Simulation summary

crystal  case  method  remark  result
Si(110) with H termination away from the reaction site  reaction Si4H10(g) → Si2H5* + Si2H5* (dissociative adsorption) at two bonded surface atoms (bare Si and bare Si), 1.25 nm² slab cell  r²SCAN+rVV10  not checked against measurements  adsorption energy before reaction (negative if bound) -0.71 eV; reaction energy ΔE, separated reactants → product -2.59 eV
hydroxylated α-cristobalite SiO2(101) (4.9 OH/nm², single silanols)  etch step (*O)3SiH + H2O(g) → (*O)3Si(OH) + H2(g) (H2O replacing H), periodic slab with a lateral area of 1.63 nm²  r²SCAN+rVV10  not checked against measurements  reactant adsorption energy (negative if bound) -0.73 eV; ΣE(isolated products) − ΣE(isolated reactants) -1.18 eV; energy change on forming the adsorbed products from the separated reactants -1.25 eV; desorption energy of the gas-phase product 0.07 eV